{"formula": "Cr2Te4O11", "sg": "P21/c", "case": "(100) surface, ending in O over Te, O and O, from the bulk band edges", "xc": "r²SCAN+U", "electron affinity χ [eV]": 4.03}
{"formula": "wurtzite-derived GeMgN2", "case": "Al replacing Ge", "xc": "r²SCAN with HSE06 band edges", "remark": "further charges may be stable", "number of unpaired electrons (q = 0)": 1, "number of unpaired electrons (q = -1)": 0.00}